Computed values

| Crystal | Symmetry | Case | Functional | Remark | Result |
|---|---|---|---|---|---|
| Al$_{5}$AsTe$_{4}$ | Immm | - | DFT (PBEsol) | - | density of states within about 0.4 eV of the Fermi level 0.334 states/eV per atom; shear modulus (Hill average) 30.95 GPa; Young's modulus (Hill average) 80.04 GPa; highest zone-centre vibration of the computed cell 257.9 cm⁻¹; Poisson's ratio (Hill average) 0.293; longitudinal speed of sound in a polycrystal 4.497 km/s |
| SnGa$_{7}$Ba$_{2}$ | P$\bar{4}$m2 | neutral gallium monovacancy (VGa) (site 3 of 5), supercell size: 30 atoms | DFT (r2SCAN) | - | density of states within about 0.4 eV of the Fermi level 0.296 states/eV per atom |
| Ca2RhPdN | P4/mmm | neutral Ca-on-Pd antisite, 40-atom cell | DFT (r2SCAN) | doubtful: the average over energy may be far from the value at the Fermi level itself, and can even change the other way | density of states within about 0.4 eV of the Fermi level 0.387 states/eV per atom |
| NbMnPt14 | P4/mmm | neutral Pt vacancy (site 3 of 5), 32-atom cell | hybrid DFT (HSE06) | - | density of states within about 0.4 eV of the Fermi level 0.643 states/eV per atom; spin polarisation near the Fermi level -20.28 %; largest spin moment on one atom 4.376 μB |
| RhMg$_{2}$Ca$_{8}$ | C2/m | - | r²SCAN+SOC | - | density of states within about 0.4 eV of the Fermi level 0.871 states/eV per atom |
| VTiO$_{4}$ | C222$_{1}$ | - | WC | - | density of states within about 0.4 eV of the Fermi level 0.354 states/eV per atom; spin polarisation near the Fermi level 88.73 %; largest spin moment on one atom 0.941 μB |
| GaSrSb | Pnma | - | DFT (PBEsol) | - | density of states within about 0.4 eV of the Fermi level 0.168 states/eV per atom; shear modulus (Hill average) 18.08 GPa; Young's modulus (Hill average) 46.52 GPa; Poisson's ratio (Hill average) 0.287; longitudinal speed of sound in a polycrystal 3.406 km/s; transverse speed of sound in a polycrystal 1.862 km/s |
| Ni$_{3}$CoY$_{2}$Ge$_{4}$ | P$\bar{4}$m2 | - | DFT (r2SCAN) | - | density of states within about 0.4 eV of the Fermi level 0.452 states/eV per atom; spin polarisation near the Fermi level -0.36 %; largest spin moment on one atom 1.180 μB |
| NbRhAs2 | Pnma | - | r²SCAN+SOC | - | density of states within about 0.4 eV of the Fermi level 0.454 states/eV per atom |
| MoW$_{2}$Ta | P4mm | neutral molybdenum monovacancy (VMo), supercell size: 32 atoms | DFT (r2SCAN) | - | density of states within about 0.4 eV of the Fermi level 0.533 states/eV per atom |
| BiSn$_{4}$La$_{3}$ | I4/mcm | lead-for-tin substitution (PbSn), substituted fraction x = 1/16 | DFT (PBEsol) | - | density of states within about 0.4 eV of the Fermi level 0.591 states/eV per atom |
| GaNi$_{5}$Se$_{8}$ | I$\bar{4}$m2 | neutral selenium monovacancy (VSe) (next to 4 Ni), supercell size: 28 atoms | DFT (r2SCAN) | - | density of states within about 0.4 eV of the Fermi level 0.621 states/eV per atom |
| Mo$_{3}$NbSe$_{6}$Te$_{2}$ | P1 | phosphorus-for-selenium substitution (PSe) (site 1 of 6), substituted fraction x = 1/12 | DFT (LDA) | doubtful: the average over energy may be far from the value at the Fermi level itself, and can even change the other way | density of states within about 0.4 eV of the Fermi level 0.401 states/eV per atom |
| Hf$_{5}$Si$_{3}$ | P6$_{3}$/mcm | zirconium-for-hafnium substitution (ZrHf) (15-fold site), doped with 5% zirconium | LAK | - | density of states within about 0.4 eV of the Fermi level 0.448 states/eV per atom |
| LaPd4Al | Cmmm | neutral La vacancy, 36-atom cell | r²SCAN+SOC | - | density of states within about 0.4 eV of the Fermi level 0.343 states/eV per atom |
| Sn$_{2}$AuPdSr | Cmme | bismuth-for-tin substitution (BiSn) (4-fold site), substituted fraction x = 1/12 | SG4 | - | density of states within about 0.4 eV of the Fermi level 0.446 states/eV per atom |
| Ba4GeP | Fddd | Sb substituting for Ge, 1 in 4 | hybrid DFT (HSE06) | - | density of states within about 0.4 eV of the Fermi level 0.473 states/eV per atom |
| Al$_{3}$AgNiPt | P3m1 | - | hybrid DFT (HSE06) | - | density of states within about 0.4 eV of the Fermi level 0.267 states/eV per atom |
| Cu$_{3}$Mn$_{3}$Se$_{8}$ | R$\bar{3}$m | - | DFT (r2SCAN) | - | density of states within about 0.4 eV of the Fermi level 0.494 states/eV per atom; spin polarisation near the Fermi level 39.53 %; largest spin moment on one atom 3.661 μB |
| Cu$_{2}$Yb | P6$_{3}$/mmc | - | r²SCAN+SOC | - | density of states within about 0.4 eV of the Fermi level 0.470 states/eV per atom |
| Cu$_{13}$Pd$_{3}$ | Amm2 | neutral antisite palladium on the copper sublattice (PdCu) (site 3 of 7), supercell size: 32 atoms | hybrid DFT (HSE06) | - | density of states within about 0.4 eV of the Fermi level 0.228 states/eV per atom |
| Y3CuAl3Si2 | P31m | Ga substituting for Al, 1 in 9 | DFT (PBEsol) | - | density of states within about 0.4 eV of the Fermi level 0.417 states/eV per atom |
| La$_{2}$MgCa | P4/mmm | zirconium-for-calcium substitution (ZrCa), substituted fraction x = 1/8 | rMS-RPBEl | - | density of states within about 0.4 eV of the Fermi level 1.226 states/eV per atom |
| Mo$_{2}$WZrS$_{8}$ | P$\bar{6}$m2 | - | DFT (LDA) | - | density of states within about 0.4 eV of the Fermi level 0.147 states/eV per atom |